Calculated properties

Q: What does HSE06 give for Pd-site Sc (site 1 of 2) in D022 TaPd₃ (1 in every 27 substituted)?
A: The mean density of states in a window of roughly ±0.4 eV centred on EF is 0.350 states/eV per atom.

Q: What does HSEsol give for ordered In₁.₅Al₀.₅NAs (Pm, monoclinic)?
A: The mean density of states in a window of roughly ±0.4 eV centred on EF is 0.065 states/eV per atom.

Q: What does vdW-DF3-opt1 give for the (100) surface of Na₂ZnPH (P2₁/m, monoclinic) (thickness t = 12.0 Å)?
A: The ionization energy is 2.42 eV.

Task: estimate the r2SCAN result for Ti substituting for Zr in Be17Zr2 (R-3m) (1 in 4).
Answer: substitution energy 0.57 eV

Q: What does HSE06 give for Ga₅SbAs₂Se₃ (Pmm2, orthorhombic)?
A: The volume per atom is 25.4 Å³/atom.

Task: estimate the LDA result for a neutral Sc-site vacancy (site 2 of 4) in YScN₂ (Pmm2, orthorhombic) (cell size N_atoms = 32) (remark: doubtful).
Answer: total magnetic moment per cell 0.002 μB and largest local magnetic moment (spin contribution) 0.000 μB

Task: estimate the vdW-DF-C09 result for Li₂TlCl₃ (Immm, orthorhombic).
Answer: B0 29 GPa

Q: What does PBEsol give for Sc3Ag2RhGe3 (Amm2)?
A: The mean density of states in a window of roughly ±0.4 eV centred on EF is 0.490 states/eV per atom, the isotropic shear modulus μ (Hill approximation) is 57.65 GPa, the aggregate Young's modulus Y (VRH) is 149.0 GPa, the Poisson's ratio (Hill) is 0.292, the aggregate compressional wave velocity VP is 5.231 km/s and the isotropic aggregate VS is 2.835 km/s.

Task: estimate the MACE-MPA-0 (machine-learned potential) result for a neutral Cr-on-Hf antisite defect in Cr₄Hf₂Ge₅ (Ibam, orthorhombic) (44-atom supercell, referenced to the pure elements).
Answer: energy of formation 2.04 eV

Task: estimate the HSE12s result for the (010) surface of HfNb₂MoC₄ (C2/m, monoclinic) (thickness t = 7.9 Å) (remark: doubtful: it includes the strain energy of another functional's geometry).
Answer: surface energy σ 3.29 J/m^2

Task: estimate the LDA result for Ga₄Al₄N₇P (Pm, monoclinic).
Answer: computed energy gap between occupied and unoccupied states 0.000 eV

Q: What does HSE06 give for O-site N in KRhO₂ (R3̄m, rhombohedral) (25% N doping)?
A: The computed largest spacing between adjacent energy levels near the Fermi level is 1.438 eV, the computed energy gap between occupied and unoccupied states is 1.438 eV, the total magnetic moment per cell is 1 μB and the largest local magnetic moment (spin contribution) is 0.397 μB.

Task: estimate the r2SCAN result for Ni-site Co (next to 9 Ni and 3 Pd) in PtPdNi₂ (R3̄m, rhombohedral) (25% Co doping).
Answer: mean density of states in a window of roughly ±0.4 eV centred on EF 1.077 states/eV per atom, spin polarisation near the Fermi level -47.18 %, total magnetic moment per cell 5.106 μB and largest local magnetic moment (spin contribution) 2.139 μB

Task: estimate the r2SCAN result for a neutral Al-site vacancy (3-fold site) in NiAg₂Al₃ (P6̄m2, hexagonal) (24-atom supercell, referenced to the pure elements).
Answer: energy of formation 1.61 eV

Task: estimate the r2SCAN+D3(BJ) result for the (110) surface of RbScO2 (I-42d) (4.2 Å film).
Answer: E_vac − E_CBM 1.37 eV

Q: What does vdW-DF3-opt1 give for a neutral W vacancy (site 2 of 2) in NbW3S6Se2 (P-6m2) (36-atom cell, from the pure elements) (remark: doubtful: it includes the strain energy of another functional's geometry)?
A: The energy of formation is 5.67 eV.